DFT results

compound & case & theory & remark & orders of magnitude by which uptake on Cu(111) is faster than on Al2O3 at 150 °C & orders of magnitude by which uptake on Cu(111) is faster than on Al2O3 at 250 °C \\
\hline
pristine Cu(111) compared to a-Al2O3 with a surface OH density of 7.2 per nm² & initial uptake of tetrakis(tert-butoxo)hafnium with no inhibitor, precursor pressure of 10 Pa & transition-state theory on r2SCAN+rVV10 (no better than guessing on published processes) & this method missed its lab check on sticking probabilities; first steps on ideal surfaces, not a film's selectivity; one patch of a glass that a learned potential made; the slab has a lower form; this approach missed its lab check on selectivity; uptake on Al2O3 is rough & 0.0 & -1.0 \\